{"compound": "BaAs₂O₆", "space_group": "P-31m", "method": "AFQMC on cohesion (with the RPA's size correction)", "cohesive energy from auxiliary-field quantum Monte Carlo [eV/atom]": 4.70, "proportion of the cohesion energy arising from correlation effects [%]": 51}